First-principles data

Hg3(BF4)F (P1) | optB86b-vdW | D_calc 6.47 g/cm3
Nb5Ni4P4 (niobium nickel phosphide) (I4/m) | r2SCAN+rVV10 | D_calc 7.95 g/cm3 | energy relative to the most stable decomposition products -60 meV/atom | cohesive energy 6.15 eV per atom | density of states at the Fermi energy 0.41 per eV per atom
BaGa2I4 (barium gallium iodide) (I4/mmm) | r2SCAN+rVV10 | D_calc 4.43 g/cm3 | cohesive energy 3.00 eV per atom
LaPtGe (lanthanum platinum germanide) (I4_1md) | r2SCAN+rVV10 | D_calc 9.88 g/cm3 | energy relative to the most stable decomposition products -65 meV/atom | cohesive energy 6.00 eV per atom | density of states at the Fermi energy 0.56 per eV per atom
La2Cu2Br (P-6m2) | r2SCAN | D_calc 6.18 g/cm3 | energy relative to the most stable decomposition products -41 meV/atom | cohesive energy 4.18 eV per atom | density of states at the Fermi energy 0.62 per eV per atom
intermetallic Mg2Zn (I4/mmm) | r2SCAN | D_calc 3.29 g/cm3 | energy relative to the most stable decomposition products 41 meV/atom | cohesive energy 1.67 eV per atom | density of states at the Fermi energy 0.30 per eV per atom
Na3YF6 (Pna21) | r2SCAN | D_calc 3.59 g/cm3 | energy relative to the most stable decomposition products 71 meV/atom | cohesive energy 4.78 eV per atom
AgTaS3 (silver tantalum sulfide) (Cmcm) | r2SCAN | D_calc 6.86 g/cm3 | energy relative to the most stable decomposition products 0 meV/atom | cohesive energy 4.74 eV per atom | density of states at the Fermi energy 0.01 per eV per atom [measured: AgTaS3 (phase not stated): density 6.82 g/cm³ (orthorhombic, layered)]
CsAl2Ge3SiTe2 (Amm2) | r2SCAN | D_calc 4.42 g/cm3 | cohesive energy 3.53 eV per atom | density of states at the Fermi energy 0.22 per eV per atom
Rb2LiPS4 (C2/c) | r2SCAN | D_calc 2.51 g/cm3 | cohesive energy 3.47 eV per atom
PdAs (Fm-3m) | r2SCAN | D_calc 8.61 g/cm3 | energy relative to the most stable decomposition products 245 meV/atom | cohesive energy 3.60 eV per atom | density of states at the Fermi energy 0.52 per eV per atom
LaBiO2Cl2 (Pmma) | r2SCAN | D_calc 6.44 g/cm3 | cohesive energy 4.89 eV per atom
platinum silicide (P2_13) | r2SCAN | D_calc 12.35 g/cm3 | energy relative to the most stable decomposition products 237 meV/atom | cohesive energy 5.63 eV per atom | density of states at the Fermi energy 0.11 per eV per atom [measured: PtSi (Pnma): density 12.4 g/cm³ (300 K)]
CaLaOsAl (R3m) | r2SCAN | D_calc 5.51 g/cm3 | cohesive energy 4.64 eV per atom | density of states at the Fermi energy 0.478 per eV per atom
2H-silver aluminate | r2SCAN | D_calc 6.29 g/cm3 | energy relative to the most stable decomposition products -59 meV/atom | cohesive energy 5.22 eV per atom
intermetallic NaGa2 (P6/mmm) | PBE | D_calc 4.21 g/cm3 | cohesive energy 2.23 eV per atom | density of states at the Fermi energy 0.31 per eV per atom
ScRh3 (Pm-3m) | r2SCAN | D_calc 9.93 g/cm3 | energy relative to the most stable decomposition products -45 meV/atom | cohesive energy 5.73 eV per atom | density of states at the Fermi energy 0.87 per eV per atom
Ba2MgH6 (barium magnesium hydride) (P-3m1) | r2SCAN+rVV10 | D_calc 4.05 g/cm3 | energy relative to the most stable decomposition products -28 meV/atom | cohesive energy 2.85 eV per atom
intermetallic NiHgIn4 (Cmmm) | PBEsol | D_calc 8.84 g/cm3 | density of states at the Fermi energy 0.24 per eV per atom
KInS2 (C2/c) | r2SCAN+rVV10 | D_calc 3.26 g/cm3 | cohesive energy 3.59 eV per atom
SrPtIr2O6 (C2/m) | r2SCAN | D_calc 8.88 g/cm3 | energy relative to the most stable decomposition products 144 meV/atom | cohesive energy 5.07 eV per atom
MgTi2O2 (magnesium titanium oxide) (R-3m) | r2SCAN | D_calc 4.59 g/cm3 | energy relative to the most stable decomposition products 49 meV/atom | cohesive energy 5.68 eV per atom | density of states at the Fermi energy 0.30 per eV per atom
CsPbClF2 (Cm) | r2SCAN+rVV10 | D_calc 5.13 g/cm3 | energy relative to the most stable decomposition products 77 meV/atom | cohesive energy 3.81 eV per atom
SiTeSe (Cc) | r2SCAN+rVV10 | D_calc 4.40 g/cm3 | energy relative to the most stable decomposition products 20 meV/atom | cohesive energy 3.61 eV per atom